Crystal  Case  Method  Remark  Result
aqueous cleavage of the Sn-O bond of Sn(OH)3-OSn(OH)2CH3 (a cluster model of a tin-oxo resist) by F⁻  3 added explicit waters, c(etchant) = 1 mol/L, via initial addition of the new group to the metal  ωB97M-V/C-PCM//B3LYP-D4  this method missed its lab check; includes the metal's uptake of water; the metal may hold too few waters; forms with a further bridge, which can be much lower, were left out  free energy of the pre-reaction complex with respect to the isolated reactants at 25 °C -34.3 kJ mol⁻¹; ΔG‡(TS1) vs. separated reactants (Sn–F formation + H transfer, 25 °C) -29.9 kJ mol⁻¹; Gibbs free energy of the intermediate (bond intact, new non-water ligand on the metal) relative to the separated reactants at 25 °C -89.1 kJ mol⁻¹; Gibbs energy of the Sn–O cleavage transition state (TS2) at 25 °C measured from the reactants at infinite separation -36.3 kJ mol⁻¹; ΔG of the product complex vs. separated reactants (25 °C) -44.1 kJ mol⁻¹
H3PO4-mediated Si–O bond scission in the SiO2 model cluster SiF3-OSi(OH)2F in water  1 M etchant, 3 more waters treated explicitly, associative channel  r2SCAN-D4/SMD//B3LYP-D4  this method missed its lab check  free energy of the pre-reaction complex with respect to the isolated reactants at 25 °C 4.9 kJ mol⁻¹; ΔG of TS1 for Si-O bond formation at 25 °C with respect to the separate reactants 13.9 kJ mol⁻¹; Gibbs free energy of the first intermediate (adduct) relative to the separated reactants at 25 °C -9.0 kJ mol⁻¹; ΔG of TS2 vs. separated reactants (Si–O formation, 25 °C) 26.1 kJ mol⁻¹; Gibbs free energy change from the separated reactants to the second intermediate, an adduct, at 25 °C 8.4 kJ mol⁻¹; Int3 adduct free energy vs. free reactants (25 °C) 27.0 kJ mol⁻¹
Si–C bond cleavage by aqueous F⁻ in the low-k organosilicate cluster model SiF3-CH3  1 M etchant, 3 more waters treated explicitly, associative channel  r2SCAN-D4/SMD//B3LYP-D4  this method missed its lab check  free energy of the pre-reaction complex with respect to the isolated reactants at 25 °C 33.3 kJ mol⁻¹; Gibbs energy of the first transition state relative to the separated reactants (Si-F forms and Si-O forms, 25 °C) 88.8 kJ/mol; Gibbs free energy of the intermediate (adduct) relative to the separated reactants at 25 °C 18.8 kJ mol⁻¹; ΔG of TS2 vs. separated reactants (Si–C cleavage + H transfer, 25 °C) 107.9 kJ mol⁻¹; ΔG of the product complex vs. separated reactants (25 °C) -106.8 kJ mol⁻¹
Sc–O bond cleavage in Sc(OH)2(H2O)-OSc(OH)2(H2O) (a cluster model of Sc2O3) by OH⁻ in aqueous solution  hydrolytic pathway, 1 M etchant, 3 added explicit waters  PBE0-D3(BJ)/SMD//B3LYP-D4  this method missed its lab check; includes the metal's uptake of water; the metal may hold too few waters; forms with a further bridge, which can be much lower, were left out  free energy of the pre-reaction complex with respect to the isolated reactants at 25 °C -69.2 kJ mol⁻¹; ΔG‡ (Sc–O cleavage, 25 °C, vs. separated reactants) -22.1 kJ mol⁻¹; ΔG of the product complex vs. separated reactants (25 °C) -36.9 kJ mol⁻¹
oxidation of the Ge–H bond in the germanium cluster model GeH(GeH3)F-H by HO2⁻ in water  stepwise oxidation mechanism, 3 additional explicit waters, etchant concentration 1 mol/L  LC-ωPBE-D3(BJ)/SMD//B3LYP-D4  this method missed its lab check  free energy of the pre-reaction complex with respect to the isolated reactants at 25 °C 23.5 kJ mol⁻¹; ΔG(separated reactants → TS1) for Ge-O formation with 2 H transfers at 25 °C 29.8 kJ mol⁻¹; Gibbs free energy of the intermediate (adduct) relative to the separated reactants at 25 °C -10.1 kJ mol⁻¹; ΔG(TS2) vs. separated reactants (H–O forming, Ge–H and O–O breaking, 25 °C) 134.9 kJ mol⁻¹; ΔG of the product complex vs. separated reactants (25 °C) -386.8 kJ mol⁻¹
aqueous cleavage of the Si-Cl bond of Si(OSiH3)(OH)2-Cl (a cluster model of SiO2 with leftover Cl) by HF  1 M etchant, 3 more waters treated explicitly, associative channel  ωB97M-V/C-PCM//B3LYP-D4  this method missed its lab check  free energy of the pre-reaction complex with respect to the isolated reactants at 25 °C 27.9 kJ mol⁻¹; ΔG(separated reactants → TS1) for Si-F formation with 2 H transfers at 25 °C 47.7 kJ mol⁻¹; Gibbs free energy of the intermediate (adduct) relative to the separated reactants at 25 °C 23.9 kJ mol⁻¹; Gibbs energy of the Si–Cl cleavage transition state (TS2) at 25 °C measured from the reactants at infinite separation 23.1 kJ mol⁻¹; ΔG of the product complex vs. separated reactants (25 °C) -24.0 kJ mol⁻¹
Ge-O scission by HOAc (aqueous, GeO2 modeled as the cluster Ge(OH)3-OGe(OH)3)  1 M etchant, 3 more waters treated explicitly, associative channel  LC-ωPBE-D3(BJ)/SMD//B3LYP-D4  this method missed its lab check  free energy of the pre-reaction complex with respect to the isolated reactants at 25 °C 12.3 kJ mol⁻¹; ΔG of TS1 for Ge-O bond formation at 25 °C with respect to the separate reactants 49.8 kJ mol⁻¹; Gibbs free energy of the first intermediate (adduct) relative to the separated reactants at 25 °C 32.4 kJ mol⁻¹; G_rel of the 2nd TS (H transfer, 25 °C, reference: reactants at infinite separation) 35.8 kJ mol⁻¹; Gibbs free energy change from the separated reactants to the second intermediate, an adduct, at 25 °C 36.6 kJ mol⁻¹; free energy of the third transition state (Ge-O bond breaking) with respect to the isolated reactants at 25 °C 50.4 kJ mol⁻¹
the aqueous cleavage of the Si-O bond of Si(OH)3-OAs(OH)2 (a cluster model of arsenic-doped oxide) by HF  3 further explicit waters, etchant at 1 mol/L, associative path  PBE0-D3(BJ)/SMD//B3LYP-D4  this method missed its lab check  free energy of the pre-reaction complex with respect to the isolated reactants at 25 °C 11.4 kJ mol⁻¹; ΔG of TS1 for Si-F bond formation at 25 °C with respect to the separate reactants 48.9 kJ mol⁻¹; Gibbs free energy of the intermediate (adduct) relative to the separated reactants at 25 °C 33.5 kJ mol⁻¹; G(TS2) − G(separated reactants) for Si–O bond breaking with H transfer at 25 °C 38.7 kJ mol⁻¹; ΔG of the product complex vs. separated reactants (25 °C) -7.9 kJ mol⁻¹